Simulation summary

| Formula | Symmetry | Case | Theory | Result |
|---|---|---|---|---|
| Pt2Al3 | P-3m1 | substitutional Ir on the Al site (Ir_Al) (11-fold site), 1 of 27 replaced | r2SCAN | lattice parameter a 4.202 Å; lattice parameter c 5.222 Å; mean dopant–neighbour distance over the 11 closest atoms 2.794 Å; lattice volume change on a per-atom basis 0.194 % |
| Li3As | P63/mmc | neutral Li interstitial, 24-atom cell, As-rich | MACE-MPA-0 (machine-learned potential) | formation energy E_f 1.09 eV |
| TiNbCo5Al | P4/mmm | Zr substituting for Ti, 1 in 4 | r2SCAN+rVV10 | energy of substitution 1.01 eV |
| (110) Ag4Al surface | I4/m | film 9.0 angstroms in thickness | SevenNet-l3i5 (machine-learned potential) | specific surface energy 1.05 J m⁻² |